Computed values

Within GFN1-xTB (tight binding), Si3GeSn2 (I-4m2) (+2% biaxial strain in the (001) plane) is found to have an energy difference ΔE with respect to the unstrained lattice of 5.152 meV per atom and an average in-plane stress (tensile positive) of 1.565 GPa.

Within r2SCAN+D3(BJ), α-divanadium pentoxide (-1.5% biaxial strain in the (100) plane) is found to have an energy difference ΔE with respect to the unstrained lattice of 2.461 meV per atom and an average in-plane stress (tensile positive) of -2.202 GPa.

Within r²SCAN, LaLu3N2Se2F2 (Cm) (+0.5% biaxial strain in the (010) plane) is found to have an energy difference ΔE with respect to the unstrained lattice of 0.406 meV per atom and an average in-plane stress (tensile positive) of 0.680 GPa.

Mg2HfZrN4 (P2/m) (+3.6% biaxial strain in the (010) plane) was studied in MS1, where its energy difference ΔE with respect to the unstrained lattice equals 36.75 meV per atom and its average in-plane stress (tensile positive) equals 14.16 GPa.